At the PBEsol on HSE06 geometries level, an Os-on-Ti substitution (Os_{Ti}) in rutile (titanium dioxide) (charge +1, spin 3/2, about D2h symmetry, nucleus: Ti with 6 O at 1.91 to 2.01 Å, 3.6 Å from the atom with the most spin, mean of 4 alike) (remark: hardly checked against measurements for such a metal) shows an isotropic hyperfine parameter a for ⁴⁷Ti of -0.12 MHz and a ⁴⁷Ti anisotropic hyperfine coupling b (A∥ = a + 2b) of -0.23 MHz.